Simulation summary

PET-OMAD-S (machine-learned potential) gives BaAu₂SiSe₄ in I222 an enthalpy of formation of -0.71 eV atom⁻¹.
PBEsol gives ZrAuGa in F-43m an enthalpy of formation of -0.59 eV atom⁻¹.
HSE06 predicts that NbNi₂ in I4/mmm (remark: doubtful: it includes the strain energy of another functional's geometry) has an enthalpy of formation of -0.22 eV atom⁻¹.
PBEsol predicts that NiRh₂S₄ in Fd-3m has an enthalpy of formation of -0.56 eV atom⁻¹.
BEEF-vdW predicts that Zr₄Ta₂Si₄C in C2/m has an enthalpy of formation of -0.41 eV atom⁻¹.
PET-OMAD-S (machine-learned potential) gives Zr₂VMo₂Ir in Cmcm an enthalpy of formation of -0.39 eV atom⁻¹.
r2SCAN gives TiFeAs in P-62m an enthalpy of formation of -0.57 eV atom⁻¹.
vdW-DF2 gives WCoNi₂ in I4/mmm (remark: doubtful: it includes the strain energy of another functional's geometry) an enthalpy of formation of 0.07 eV atom⁻¹.
WC predicts that InAlSeS in Cm (remark: doubtful: it includes the strain energy of another functional's geometry) has an enthalpy of formation of -0.70 eV atom⁻¹.
HSE06 predicts that Ag₂HgGeS₂Te₂ in C2 has an enthalpy of formation of -0.23 eV atom⁻¹.
HSE06 gives LuScV₂O₈ in I-4 an enthalpy of formation of -3.05 eV atom⁻¹.
r2SCAN predicts that Ti₂Si in P-62m has an enthalpy of formation of -0.72 eV atom⁻¹.
HSE06 predicts that NbRh₃ in Pm-3m (remark: doubtful: it includes the strain energy of another functional's geometry) has an enthalpy of formation of -0.71 eV atom⁻¹.
r2SCAN gives RuCoCu₂ in P4/mmm (remark: doubtful) an enthalpy of formation of 0.26 eV atom⁻¹.
PBEsol predicts that iron(II,III) sulfide in P6₃/m has an enthalpy of formation of -0.44 eV atom⁻¹.
rev-vdW-DF2 predicts that Nb₂Sn₃S₇Se₃ in Cm has an enthalpy of formation of -0.66 eV atom⁻¹.
PET-MAD-S 1.6 (machine-learned potential) predicts that Fr₃Cu₂AgSb₂ in C2/m has an enthalpy of formation of -0.29 eV atom⁻¹.
HSE06 predicts that Ca₂PtP in Amm2 (remark: doubtful: it includes the strain energy of another functional's geometry) has an enthalpy of formation of -1.05 eV atom⁻¹.
BLYP predicts that Pd₈Au₂Te in C2/m (remark: doubtful: it includes the strain energy of another functional's geometry) has an enthalpy of formation of 0.00 eV atom⁻¹.
MS-PBEl gives an ultrathin sheet of ordered MoSe₀.₅Te₁.₅ in P2/m (thickness 1 layer) (remark: doubtful: it includes the strain energy of another functional's geometry) an enthalpy of formation of -0.37 eV atom⁻¹.
LDA gives an ultrathin sheet of ZnSbI in Cmcm (thickness 1 layer) (remark: doubtful: it includes the strain energy of another functional's geometry) an enthalpy of formation of -0.39 eV atom⁻¹.
WC gives Sr₂Cu₃AuSn₄ in P1 (remark: doubtful: it includes the strain energy of another functional's geometry) an enthalpy of formation of -0.41 eV atom⁻¹.
WC predicts that SnCdHg₂Se₄ in I-42m (remark: doubtful: it includes the strain energy of another functional's geometry) has an enthalpy of formation of -0.30 eV atom⁻¹.
PET-OMAD-S (machine-learned potential) gives NbV₂Ru₆Zn₃ in Immm an enthalpy of formation of -0.23 eV atom⁻¹.
HSE06 gives CuZn₃Ga in Cmcm (remark: doubtful: it includes the strain energy of another functional's geometry) an enthalpy of formation of -0.03 eV atom⁻¹.
PBEsol gives Rb₆Te₅Se in P31m an enthalpy of formation of -0.83 eV atom⁻¹.
r2SCAN gives Pd₂AgSn₈ in C2/m an enthalpy of formation of -0.05 eV atom⁻¹.
PBEsol gives VIr₅ in Cmmm an enthalpy of formation of -0.32 eV atom⁻¹.
r2SCAN gives ZrNb₂VN₄ in Pmm2 an enthalpy of formation of -1.35 eV atom⁻¹.
SG4 gives HfNb₂Si₂ in P4/mbm (remark: doubtful: it includes the strain energy of another functional's geometry) an enthalpy of formation of -0.87 eV atom⁻¹.
LDA gives Ag₂SbTe₂Se in Cmc2₁ (remark: doubtful: it includes the strain energy of another functional's geometry) an enthalpy of formation of 0.05 eV atom⁻¹.
rVV10 gives In7GaSe8 in Cm an enthalpy of formation of -0.48 eV atom⁻¹.